compound, symmetry, case, theory, IP [eV]
ordered In₀.₅Al₀.₅Sb₀.₅As₀.₅ (112̄0), P3m1, 19.7-Å-thick slab, PBEsol, 4.8